Compound, Symmetry, System, Functional, Remark, Result
"AlN(10-10), with one NH2 on each top Al and one H on each top N", -, "Al atom (bonded to 2 C and Cl, and to N of the surface) of intact adsorbed AlMe2Cl, coverage 1.08 per nm²", PBEsol ΔSCF on r²SCAN+rVV10 geometries, "its lab check passed, but had no case like this", EB(Al 2p3/2) − EB(substrate Al 2p3/2) -0.01 eV
baddeleyite (ZrO2), -, "As at the Zr position, total magnetic moment 0 μB for q = +1 and 1 μB for q = 0", DD-r²SCAN + one-dimensional multiphonon theory with HSE06 coupling, "one charge is never the lowest (negative U); one vibration describes it poorly; the carrier changes its orbital on the way; the host also self-traps holes; depends on where the coupling is taken; such values missed their lab check badly, and real capture can be far faster", "direct nonradiative multiphonon hole capture cross section at room temperature, initial charge state 0 1e-18 cm²"
the reaction Cu(hfac)(cod)* + H* → Cu(cod)* + Hhfac* on Al/Cu-terminated θ-CuAl2(101), -, "Hhfac: hexafluoroacetylacetone (enol), cod: 1,5-cyclooctadiene, hfac: hexafluoroacetylacetonate", harmonic transition-state theory on RPBE//rev-vdW-DF2, "the saddle is only one stage's, and another may be higher; a lower path, on which other bonds change too, may exist; a much lower path may exist; DFT didn't follow the whole path", "log10(kf/s⁻¹) at 200 °C, per site at unit coverages -15.0; log10(kf/s⁻¹) at 300 °C, per site at unit coverages -10.2; log10(kf/s⁻¹) at 400 °C, per site at unit coverages -6.8; common logarithm of the rate constant of the back reaction in s⁻¹ per site, at 300 °C and unit coverages -10.5"
(0001) surface of β-Si3N4 covered by 6.0 NH2 and 6.0 NH per nm², -, "reaction N-H* + Ni(iPr-amd)2 → N-Ni(iPr-amd)* + HiPr-amd (first ligand exchange; iPr-amd = N,N'-diisopropylacetamidinato), surface cell area 1.50 nm²", ωB97M-V//r²SCAN+rVV10, r2SCAN+rVV10 missed its lab check on barriers; a higher saddle may lie on the way; a spin crossing wasn't calculated, forward reaction barrier from the adsorbed state 0.56 eV; transition state energy with respect to the isolated reactants -0.51 eV; reverse reaction barrier relative to the adsorbed product state 0.20 eV
inward diffusion of H at the Si-terminated Mo3Si(110) surface, -, "the most weakly bound atom of an adsorbed layer of 10.3 H atoms/nm² (7 per cell), with the others left on the surface, from its most stable site up to 2.15 Å deep to that 2.15 to 4.3 Å deep", r²SCAN+rVV10 on rescaled rev-vdW-DF2 geometries, not checked against measurements, "energy barrier for the entire pathway, neglecting zero-point vibrational energy 0.82 eV"
pristine rhodium (111) substrate, -, "surface Rh atom (bonded to H and 9 Rh, and to C of the adsorbate; 0.1 Å above the adsorbate-free surface's top heavy atom) beside the adsorbed product of the step AlMe3 → AlMe2* + Me*, surface concentration Γ = 1.01 nm⁻²", r²SCAN on r²SCAN+rVV10 geometries, the product may have lower forms, atoms-in-molecules (AIM) charge on Rh in the ground state 0.03 e; Bader charge of Rh with the core hole (hole charge included) -0.09 e
pristine TiN(100) after an uptake of 1.4 F atoms nm⁻², -, "recoil ejection of TiF from the surface, whole TiF group kicked along the outward surface normal, 5 Ti–N bonds to the surface, group's Ti atom 1.83 Å below the topmost atom, 0.71 nm² cell, 0 K", DFT (r2SCAN), -, "mean length of its Ti–N bonds with the surface prior to the kick 2.17 Å; d(Ti-F) within the group, prior to the kick 1.83 Å; pre-recoil total Bader charge of the fragment 1.30 e; Bader charge on the kicked Ti atom before the kick 1.99 e; mean Bader charge on the bonded N neighbors before the kick -1.71 e"
RuAl, No. 221, "vacancy-mediated migration of Cr, occupying the Al lattice site, associated with a missing Al atom", PBEsol on r²SCAN geometries, not checked against measurements; activation energies built on it missed their lab check, "barrier to long-range 3D migration 3.54 eV; maximum saddle-point energy of the dopant-moving jumps, with the lowest dopant–vacancy pair as zero 3.54 eV"
gaseous PdH(hfac), -, name: (hexafluoroacetylacetonato)hydridopalladium, ωB97M-V//ωB97X-D3(BJ), not checked against measurements, vertical IE 9.65 eV; adiabatic ionization energy (AIE) including structural rearrangement of the cation 7.37 eV; EA_v 1.99 eV; electron affinity (adiabatic) 2.58 eV; VDE (anion) 3.15 eV
Si2N2O, No. 36, "F-Al pair (F_O–Al_Si), defect charge of 0", DFT (r2SCAN), -, mean Bader charge per atom for 3 N atoms lying 2.2 Å from the defect center -2.31 e; Bader charge of one Si atom 2.5 Å from the defect center 3.11 e; Bader charge of one Si atom 3.1 Å from the defect center 3.13 e; mean Bader charge per atom for 2 Si atoms lying 3.3 Å from the defect center 3.13 e; mean Bader charge per atom for 2 N atoms lying 3.3 Å from the defect center -2.30 e; mean Bader charge per atom for 2 Si atoms lying 3.4 Å from the defect center 3.13 e
"Ru(0001), with a quarter layer of O in hcp hollows (2×2)", -, "band of the C-C stretch of CH bonded to two C and Ru (the 3rd highest in wavenumber of 4 such; one mode per cell) at the reacting site after the step RuCp2 → Ru(C5H5)* + C5H5*, 1.0 nm² cell", r²SCAN+rVV10, such values missed their lab check in r2SCAN+rVV10; the product may have lower forms, ω_harm 1125 cm-1; harmonic vibrational frequency upon H-to-D isotopic substitution 1067 cm-1
transition state in the aqueous cleavage of the Si-N bond of Si(CH3)3-NHSiH3 (a cluster model of SiCN) by HO2⁻ (keeping its O-O bond), -, "3 further explicit waters, etchant at 1 mol/L, direct path with no adduct; at this point: Si-O forms, Si-N breaks and H transfer", ωB97M-V/SMD//B3LYP-D4, -, Si(central)–N(leaving) Wiberg index 0.42; partial charge on the central Si from IAO population analysis 1.46 e; IAO charge on the leaving N -1.05 e; Wiberg index of the developing Si···O bond 0.42
F migration along the Σ9 (221)[1-10] symmetric tilt GB of bcc W, -, -, DFT-PBEsol, the same calculation in r2SCAN missed its lab check; may depend on the cell's width, Em(F_W–V_W) along [1-10] 1.30 eV; Em(F_W–V_W) along [11-4] 2.11 eV; interstitial F migration energy along [1-10] 1.37 eV; interstitial F migration energy along [11-4] 1.63 eV
amorphous SiO2 with 4.1 OH per nm², -, "N atom (in a molecule with no bond to the surface; bonded to 2 H and C; accepting an H bond from O, donating an H bond to O) of intact adsorbed MeNH2, coverage 0.69 per nm²", r²SCAN on r²SCAN+rVV10 geometries, "one small patch, and a learned potential made the glass; the surface is metastable, as it has a lower form", atoms-in-molecules (AIM) charge on N in the ground state -1.22 e; Bader charge of N with the core hole (hole charge included) -1.24 e; increase in the adsorbate's Bader electron population with the core hole (an overestimate of the charge transfer) 0.16
Ti(N(CH3)2)2Cl2 adsorbed on Si-terminated C54-TiSi2(111) precovered with 3.7 N(CH3)2 per nm², -, 1.36 nm² surface supercell, rev-vdW-DF2, this method missed its lab check on clean surfaces, ΔE_ads (negative for stable adsorption) -0.48 eV
CH2CH2OH(ads) on Cl-precovered Ir(111) with an Cl areal density of 7.8 × 10^14 cm⁻², -, 1.03 nm² surface supercell, RPBE//rev-vdW-DF2, "the same calculation in rev-vdW-DF2 missed its lab check on clean surfaces; the layer rearranges into a higher form than its reference, and a lower one may exist; the search may have missed a lower arrangement of the layer", "ΔE_form with CH4, H2O and H2 gases as the energy reference 3.83 eV; weakening of adsorption relative to the clean surface (positive if weaker) 1.42 eV"